Simulation summary

## [Zr(C2H3O2)(OH)(H2O)5]²⁺(aq) + H2O(aq) ⇌ [Zr(C2H3O2)(OH)2(H2O)5]⁺(aq) + H⁺(aq), ligand, in any protonation state: acetate
DLPNO-CCSD(T)/CBS//B3LYP-D4 plus ωB97M-V/SMD solvation with no outer waters and a literature proton hydration energy results
remark: the same calculation in ωB97M-V/SMD missed its lab check; the method's mean absolute error on like measurements is 4.4 log units
acidity constant pK_a at 25 °C: 4.5